Computed values

r²SCAN predicts that Yb3Ge5 on ZnO(000-1) has an interfacial energy σ of -2.64 J m-2. r²SCAN gives Rh$_2$Sn/β-Ga$_2$O$_3$(-201) an interfacial energy σ of 1.36 J m-2. r²SCAN gives Mo on ZnS(110) an interfacial energy σ of 1.21 J m-2. r²SCAN gives Cr/AlN(000-1) an interfacial energy σ of 3.44 J m-2.